Pd2SrAs2 (P4/nmm) | MACE-MPA-0 (machine-learned potential) | formation energy -0.78 eV atom⁻¹
Bi3NiPt2Lu3 (Imm2) | PBEsol | formation energy -0.91 eV atom⁻¹
Ga3InSe3S (P3m1) | optB88-vdW (remark: doubtful: it includes the strain energy of another functional's geometry) | formation energy -0.58 eV atom⁻¹
TiTaWCo9 (P4mm) | SevenNet-0 (machine-learned potential) | formation energy -0.19 eV atom⁻¹
Cd4Sb2Se (P-6m2) | r2SCAN+D4 (remark: doubtful: it includes the strain energy of another functional's geometry) | formation energy -0.13 eV atom⁻¹
OsZn4N4 (P-43m) | PBEsol | formation energy 0.46 eV atom⁻¹
AuGdAs (Pnma) | PBE+U | formation energy -0.83 eV atom⁻¹
Mg2Zn2S3Se (P3m1) | r2SCAN | formation energy -1.28 eV atom⁻¹
Ag3Li3H5Br (P3m1) | LDA | formation energy -0.26 eV atom⁻¹
TiRbCsF6 (P3m1) | optB88-vdW (remark: doubtful: it includes the strain energy of another functional's geometry) | formation energy -3.48 eV atom⁻¹
FeScRbN2 (P-4m2) | PBEsol (remark: not the ground state; doubtful: it includes the strain energy of another functional's geometry) | formation energy -0.52 eV atom⁻¹
Co2Li9Sr (P6/mmm) | PBEsol | formation energy 0.30 eV atom⁻¹
ScGaO3 (R3m) | WC (remark: doubtful: it includes the strain energy of another functional's geometry) | formation energy -2.51 eV atom⁻¹
Ga2InYO6 (P-3m1) | PBE | formation energy -2.21 eV atom⁻¹
GaAuS2 (C2/m) | PBE | formation energy -0.16 eV atom⁻¹
TaW2GeSi5 (Cm) | r2SCAN (remark: doubtful: it includes the strain energy of another functional's geometry) | formation energy -0.25 eV atom⁻¹